Computed values

Calculations on trigonal Ag2BaMgO8Ta2 [P-3] with DFT (LDA) yield a calculated smallest direct gap of 2.612 eV.
Calculations on Ga4NP2As [P3m1] (P3m1 order with 30% unlike pairs) with GFN1-xTB (tight binding) yield an energy relative to the P3m1 order with 20% unlike pairs of 2.189 meV/atom.
Calculations on tetragonal InPd6Sb [P4/mmm] with DFT-PBEsol yield a formation energy of -0.47 eV per atom.
With DFT-HSE06, we obtain for cubic BiF6Tl [Fm-3m] a mean electron effective mass of 0.42 electron masses.
With DFT-r2SCAN, we obtain for monoclinic C3Ge2Sn3 [Pm] a shortest distance from C to its first shell of neighbours of 1.539 Å and a longest distance from C to its first shell of neighbours of 2.250 Å.
With r2SCAN+rVV10, we obtain for rhombohedral AsInPSb [R3m] (at p = 4 GPa) a lattice constant a of 3.978 Å, a lattice constant c of 23.92 Å, a density of 5.205 g/cm³, a mean distance to the nearest neighbour of 2.573 Å, a shortest distance from In to its first shell of neighbours of 2.448 Å and a longest distance from In to its first shell of neighbours of 2.689 Å.
Calculations on orthorhombic BPd2 [Pnnm] (at p = 4 GPa) with r2SCAN-L yield a density of states within about 0.4 eV of the Fermi level of 0.262 states/eV per atom.
Calculations on cubic GaNiPdTi [F-43m] with LAK yield a formation energy of -0.48 eV per atom.
With DFT-PBEsol, we obtain for tetragonal Fe4NiPt3 [I4/mmm] a volume of 12.8 Å³ per atom.
With DFT-PBEsol, we obtain for trigonal Fe7Ni2 [P-3m1] ((0001) in-plane biaxial strain of +2.4%) a density of states within about 0.2 eV of the Fermi level of 1.104 states/eV per atom, a spin polarisation near the Fermi level of -67.45 %, a largest spin moment on one atom of 2.647 μB, a magnetocrystalline anisotropy (positive for an easy axis) of -0.030 meV/atom, a magnetocrystalline anisotropy per volume (positive for an easy axis) of -0.425 MJ/m³ and an orbital moment of the most magnetic element of 0.049 μB.
Measurements on unstrained ZnO (wurtzite, P63mc) find an electron mass of 0.24 m_e. Calculations on ZnO [R3m] (-3% biaxial strain in the (10-10) plane) with PBEsol+D3 yield a mean electron effective mass of 0.15 electron masses.
Calculations on monoclinic CSi2Ti2V2 [Cm] (at p = 12 GPa) with DFT-r2SCAN yield a longest distance from Si to its first shell of neighbours of 3.024 Å and a change in volume of -6.656 %.